Calculated properties

SrAg$_{2}$SbAs(100) surface (#129), 9.2-Å-thick slab / r2SCAN+SOC (remark: doubtful: it includes the strain energy of another functional's geometry) / surface energy γ 0.62 J/m²
AuInTe$_{2}$(001) surface (#121), 6.9-Å-thick slab / DFT-HSE06 / surface energy γ 0.04 J/m²